Computed values

| Crystal | Symmetry | System | Method | Net moment [μB per atom] |
|---|---|---|---|---|
| RbMgCrF6 | P312 | (11-20) surface, 5.2 Å film | HSE | 0.3 |